DFT results

clean β-Si3N4(0001) surface, surface N atom (bonded to 2 Si; 0.2 Å below the surface's top heavy atom; one of 9 alike); PBEsol ΔSCF on r²SCAN+rVV10 geometries (remark: its lab check passed, but had no case like this; the surface is metastable, as it has a lower form); core-level N 1s binding energy (from the vacuum level, calibrated to one measured line): 401.93 eV; core-level N 1s binding-energy shift (relative to the substrate's own line): -0.88 eV